Computed values

bare monoclinic WO3(001), reaction H2S → SH* + H* (dissociative adsorption), 1.08 nm² cell / r2SCAN+rVV10 / d_H-O (new bond, final state): 1.03 Å / d_S-W (new bond, final state): 2.58 Å